Calculated properties

DFT-PBEsol predicts that a thin (101)-oriented layer of Cu<sub>2</sub>Pd<sub>3</sub>V (~13 Å thick ({301} of the parent tetragonal lattice), outermost Cu replaced by Au) has a mean distance to the closest neighbouring atom of 2.573 Å, a thickness excluding van der Waals radii of 12.73 Å and a distance from a substituent to the closest unsubstituted atom of the slab of 2.728 Å.

DFT-r2SCAN predicts that the (010) surface of Ca2Pt2In (C2/c) (5.6 Å film) has a mean distance to the closest neighbouring atom of 2.698 Å, a film thickness (nucleus to nucleus) of 4.449 Å and a shortest interatomic distance d<sub>min</sub> of 2.589 Å.

DFT-r2SCAN gives a (110)-oriented surface of gamma-CuI (6.3 Å slab) a mean distance to the closest neighbouring atom of 2.554 Å, a film thickness (nucleus to nucleus) of 4.670 Å and a shortest interatomic distance d<sub>min</sub> of 2.543 Å.

DFT-r2SCAN gives the (010) surface of SnSi8C (Cm) (7.4 Å film) a mean distance to the closest neighbouring atom of 2.167 Å, a film thickness (nucleus to nucleus) of 6.605 Å and a shortest interatomic distance d<sub>min</sub> of 1.789 Å.

DFT-r2SCAN gives a (010)-oriented surface of Sn<sub>2</sub>Ag<sub>2</sub>Ba<sub>3</sub> (C2/m, #12) (4.9 Å slab) a mean distance to the closest neighbouring atom of 2.960 Å, a film thickness (nucleus to nucleus) of 3.257 Å and a shortest interatomic distance d<sub>min</sub> of 2.712 Å.

DFT-HSE06 predicts that a (001)-oriented surface of pseudobrookite-type Ti<sub>2</sub>FeO<sub>5</sub> (5.0 Å slab) has a mean distance to the closest neighbouring atom of 1.806 Å, a film thickness (nucleus to nucleus) of 4.169 Å and a shortest interatomic distance d<sub>min</sub> of 1.669 Å.

DFT-HSE06 predicts that the (11-20) surface of Pb2CdSnSe4 (R3m) (8.4 Å film) has a mean distance to the closest neighbouring atom of 2.752 Å, a film thickness (nucleus to nucleus) of 7.093 Å and a shortest interatomic distance d<sub>min</sub> of 2.648 Å.

HSE06+D3 predicts that a free-standing 2D crystal of SnHfS<sub>4</sub> (P2<sub>1</sub>/m, #11) (2-layer-thick film) has a mean distance to the closest neighbouring atom of 2.526 Å, a thickness excluding van der Waals radii of 9.126 Å and an average interlayer spacing of 6.111 Å.

DFT-r2SCAN gives the (100) surface of TaIr (Pmma) (13.7 Å film) a mean distance to the closest neighbouring atom of 2.682 Å, a film thickness (nucleus to nucleus) of 11.63 Å and a shortest interatomic distance d<sub>min</sub> of 2.642 Å.

DFT-r2SCAN predicts that a (100)-oriented surface of GaNiV<sub>4</sub> (Cmmm, #65) (7.8 Å slab) has a mean distance to the closest neighbouring atom of 2.438 Å, a film thickness (nucleus to nucleus) of 5.830 Å and a shortest interatomic distance d<sub>min</sub> of 2.428 Å.

DFT-PBEsol gives a (100)-oriented surface of TaHfC<sub>2</sub> (P4/nmm, #129) (9.6 Å slab) a mean distance to the closest neighbouring atom of 2.175 Å, a film thickness (nucleus to nucleus) of 8.032 Å and a shortest interatomic distance d<sub>min</sub> of 2.112 Å.

DFT-r2SCAN gives a (100)-oriented surface of TiYGe (I4/mmm, #139) (8.0 Å slab) a mean distance to the closest neighbouring atom of 2.790 Å, a film thickness (nucleus to nucleus) of 6.185 Å and a shortest interatomic distance d<sub>min</sub> of 2.701 Å.